Calculated properties

## Ag2H2PCl [Pm, no. 6], under biaxial strain of -0.5% in the (100) plane
PBE+D3(BJ) results
volume: 17 Å³ per atom

## Sc2In [P63/mmc, no. 194]
PET-MAD-S 1.6 (machine-learned potential) results
volume: 23 Å³ per atom